formula, case, functional, remark, result
"amorphous-phase Al2O3, θ(F) = 7.2 nm⁻²", "ligand transfer F* + SiHCl(CH3)2 → Cl* + SiHF(CH3)2, which hands Cl to a top Al atom (originally bonded to 2 O and 2 F), periodic surface cell, 1.11 nm² in area", r2SCAN+rVV10, "this method missed its lab check on barriers; one patch of a glass that a learned potential made; the barrier may be largely the molecule's release from another site; the surface is metastable, as it has a lower form", "energy barrier from the adsorbed state 0.93 eV; relative energy of the transition state, with the separated reactants as zero 0.05 eV; E_a,rev (from the adsorbed products) 0.62 eV"
low-cristobalite SiO2 (101) facet terminated by single silanols at 4.9/nm², "O atom (in C6H20HfN3O3Sn; bonded to H, Sn and Hf) of the adsorbed product of the step Sn-O-H* + Hf(NMe2)4 → Sn-O-Hf(NMe2)3* + HNMe2 (earlier: SnCl4 binds at O-H and loses Cl as HCl, then H2O replaces the grafted group's Cl with OH, releasing HCl (three times)), adsorbate coverage of 0.61 per nm²", r2SCAN ΔSCF on r2SCAN+rVV10 geometries, "its lab check passed, but had no case like this; the product may have lower forms", O 1s XPS peak position on a binding-energy scale zeroed at the adsorbate-free surface's vacuum level and calibrated with one measured line 537.72 eV; ΔBE(O 1s) vs. the substrate peak -0.25 eV; initial-state term of ΔE_B(O 1s) relative to the substrate line 0.00 eV; final-state relaxation term in BE(O 1s) − BE(substrate O 1s) -0.25 eV